First-principles data

When Br6HfHgIn2 in P1, No. 1 is calculated with r2SCAN+rVV10, the E_form is -1.1 eV/atom.